Simulation summary

We ran DFT (r2SCAN) on orthorhombic Y2Th2FeC3 (Immm, orthorhombic) and found that its net spin moment is 0.00 μB per atom.